Simulation summary

Q: What does transition-state theory on optB88-vdW//r²SCAN+rVV10 give for the reaction MoF6 → MoF5* + F* on H-terminated Ru(0001) with one H atom in every fcc hollow (A = 1.01 nm², P = 10 Pa) (remark: r2SCAN+rVV10 missed its lab check on sticking probabilities; a structure isn't fully relaxed; another reaction may be faster; the product can fall back, so it assumes a further step that takes 1 s; the saddle may be that of another motion)?
A: The log10 of the net rate per site in s⁻¹, ignoring competing reactions (150 °C) is -23.3, the log10 of the net rate per site in s⁻¹, ignoring competing reactions (250 °C) is -20.9, the log10 of the net rate per site in s⁻¹, ignoring competing reactions (350 °C) is -19.2 and the log10 of the net rate per site in s⁻¹, ignoring competing reactions (450 °C) is -17.9.